HfSrTe3 in C2/m, no. 12 by r2SCAN+rVV10 → electron effective mass m* 0.56 m0
MgBi2PbO6 in R3, no. 146 by HSE06 → calculated smallest direct band-gap energy Eg,dir 3.69 eV, bandgap calculated with spin–orbit coupling (SOC) 3.32 eV, calculated Eg^dir (with SOC) 3.62 eV
C11H16N2O2SiW in P-1, no. 2 by r2SCAN+rVV10 → electron occupation of the 2p subshell per nitrogen atom 3.2, occupied N 2p band center relative to the valence band maximum -5.31 eV, electron occupation of the 1s subshell per hydrogen atom 0.6, occupied H 1s band center relative to the valence band maximum -5.67 eV, electron occupation of the 5d subshell per tungsten atom 4.7, occupied W 5d band center relative to the valence band maximum -2.48 eV
Zn2V in I4/mmm, no. 139 by r2SCAN → shear modulus G 54.3 GPa, Young's modulus E 140 GPa, Poisson's ratio 0.29, density 7.28 g/cm^3, bulk modulus −V(∂P/∂V) 111 GPa, universal anisotropy index (5G_V/GR + KV/KR − 6) 4.0
ZnCe2BaS5 in I4/mcm, no. 140 by r2SCAN shifted to the HSE06 gap → ordinary-ray index of refraction at a wavelength of 589 nm 2.57, refractive index n in the crystallographic c direction at λ = 589 nm 2.43
IrRh3Sr2Sb4 in P-4m2, no. 115 by r2SCAN → Drude plasma frequency 3.82 eV, √⟨v_F²⟩ 5.11 ×10⁵ m/s, bulk resistivity × electron mean free path 18.3 ×10⁻¹⁶ Ω m², min. plasma freq. 2.26 eV, maximum plasma frequency 4.40 eV, ρλ along the most favorable axis 13.5 ×10⁻¹⁶ Ω m²
BaAg2GaGe in P4/nmm by r2SCAN → electron occupation of the 4p subshell per gallium atom 2.4, occupied Ga 4p band center relative to the Fermi level -2.40 eV, electron occupation of the 4s subshell per germanium atom 1.7, occupied Ge 4s band center relative to the Fermi level -8.21 eV, electron occupation of the 4p subshell per germanium atom 3.5, occupied Ge 4p band center relative to the Fermi level -2.08 eV
CrNbO4 in I41md by r2SCAN+U → E_form -2.75 eV atom⁻¹